According to r2SCAN meta-GGA, a 2D sheet of HfSeTe (in-plane εxx = εyy = +6%) (remark: doubtful) has an ionization potential of 5.5 eV.
According to HSE06@PBE, a 2D sheet of indium monotelluride has an ionization potential of 5.3 eV.
According to revTPSS, a 2D sheet of yttrium(III) chloride has an ionization potential of 8.5 eV.
According to HSE06 hybrid DFT, a 2D sheet of ordered As₂Se₁.₅S₁.₅ (ε = +2% along the shortest lattice translation, zero transverse strain) (remark: doubtful) has an ionization potential of 6.3 eV.
According to HSE06@PBE, a 2D sheet of Bi₄PbSnTe₈ (remark: doubtful) has an ionization potential of 5.4 eV.
At the GGA-PBEsol level, a 2D sheet of lead monoxide (uniaxial strain εyy = -3%, y in-plane and ⊥ shortest lattice vector) shows an ionization potential of 4.7 eV.
At the GGA-PBE level, a 2D sheet of ordered CdS₀.₅Se₀.₅ shows an ionization potential of 4.9 eV.
At the GGA-PBE level, a 2D sheet of HAlO₂ (uniaxially strained in-plane by +2.4%, normal to a shortest lattice vector, remaining dimensions unchanged) shows an ionization potential of 5.8 eV.
At the GGA-PBE level, a sheet of WMoS4 (+0.75% uniaxial strain along a shortest lattice vector) shows an ionization potential of 5.8 eV.
At the PBEsol+U level, a sheet of WMoO6 (-1.5% biaxial strain in its plane) (remark: doubtful) shows an ionization potential of 7.9 eV.
According to GGA-PBEsol, a 2D sheet of germanium monoselenide has an ionization potential of 4.3 eV.
At the GGA-PBEsol level, a 2D sheet of BiSb₃Se₃Te₃ (in-plane εxx = εyy = -1.2%) (remark: doubtful) shows an ionization potential of 4.8 eV.
According to LAK, a sheet of Sn2STe has an ionization potential of 4.1 eV.
According to LAK, a 2D sheet of molybdenum disulphide (in-plane εxx = εyy = +2%) has an ionization potential of 6.0 eV.
At the DFT-LDA level, a sheet of VReS2Se2 (on the lattice of MoReS2Se2) (remark: doubtful) shows an ionization potential of 5.7 eV.
According to BLYP, a 2D sheet of BiAs₅Se₂Te₇ has an ionization potential of 4.7 eV.
At the PBEsol+D3(BJ) level, a 2D sheet of gallium(III) nitride shows an ionization potential of 5.4 eV.
According to HSE03, a 2D sheet of GaSbSTe₂ (remark: doubtful) has an ionization potential of 5.9 eV.
According to HSE06 hybrid DFT, a 2D sheet of ordered Ga₂Se₁.₅Te₁.₅ (using the Sb₄Se₃Te₃ cell parameters) (remark: doubtful: a control may not isolate what it is meant to, or may not be quite as described) has an ionization potential of 5.6 eV.
According to HSE06@PBE, a 2D sheet of Sn₂GeSe₆ has an ionization potential of 6.2 eV.
According to GGA-PBEsol, a sheet of Sn2GeMgO4 (remark: doubtful) has an ionization potential of 4.6 eV.
At the HSE06@PBE level, a 2D sheet of Ge₂Bi₃SbTe₈ shows an ionization potential of 5.2 eV.
At the HSE06@PBE level, a 2D sheet of Mo₂W₂S₅Se₃ (uniaxial strain εyy = +1.2%, y in-plane and ⊥ shortest lattice vector) (remark: doubtful) shows an ionization potential of 5.5 eV.
At the HSEsol level, a sheet of ZrSe2 shows an ionization potential of 6.1 eV.
According to DFT-LDA, a 2D sheet of PbSnSSe (in-plane εxx = εyy = -1.5%) (remark: doubtful) has an ionization potential of 4.7 eV.
According to DFT-LDA, a 2D sheet of arsenic selenide (ε = +1.6% along the shortest lattice translation, zero transverse strain) has an ionization potential of 5.5 eV.
According to revPBE+D3(BJ), a 2D sheet of ordered InSe₀.₅S₀.₅ (remark: doubtful) has an ionization potential of 6.3 eV.
At the GGA-PBEsol level, a sheet of Ba3SO6 shows an ionization potential of 4.5 eV.
At the HSE06@PBE level, a 2D sheet of tungsten telluride (uniaxial strain εxx = -1.5%, x ∥ shortest lattice vector) (remark: doubtful: the step to a band edge, which was taken from another method's bands, may not hold here) shows an ionization potential of 4.8 eV.
At the r2SCAN meta-GGA level, a sheet of HfSSe (+3.2% uniaxial strain along a shortest lattice vector, other dimensions held) (remark: doubtful) shows an ionization potential of 6.0 eV.
According to PBE0, a 2D sheet of germanium(IV) fluoride has an ionization potential of 12.9 eV.
According to GGA-PBEsol, a 2D sheet of ordered W₀.₅Mo₀.₅Se₂ (uniaxial strain εxx = +1.6%, x ∥ shortest lattice vector) has an ionization potential of 5.3 eV.